DFT results

TASK gives interstitial H near SiO2 on Si-strained Si0.75Ge0.25(001) (0.6 Å inside a-SiO2 from interface 1, Si coordination number 1 (q = +1) and 1 (q = -1)) (remark: one site in one model; includes a wider rearrangement of the stack; its rebonding leaves an atom further out short of a bond; the same calculation in HSE06 missed its lab check) a (+1/0) charge transition level above the VBM of Si0.75Ge0.25 of 0.27 eV.

HISS predicts that B_Si + H near the HfO2/SiO2/Si0.75Ge0.25(001) interface, Si0.75Ge0.25 pseudomorphically strained to Si (d = 7.3 Å into Si0.75Ge0.25, measured from interface 1 (SiO2 on the upper (001) face of Si0.75Ge0.25)) (remark: one site in one model; one charge is only metastable; the passivant doesn't stay bonded at the defect; the same calculation in HSE06 missed its lab check) has a (0/-2) charge transition level above the VBM of Si0.75Ge0.25 of 1.43 eV and a (-1/-2) charge transition level above the VBM of Si0.75Ge0.25 of 1.41 eV.

HISS gives Ni on Si's site near the interface of pseudomorphic Si0.75Ge0.25 on Si(001) (1.9 Å into the Si from interface 1, at a site bonded to 4 Si) (remark: one site in one model) a (0/-1) charge transition level above the VBM of Si0.75Ge0.25 of 0.46 eV and a (-1/-2) charge transition level above the VBM of Si0.75Ge0.25 of 0.87 eV.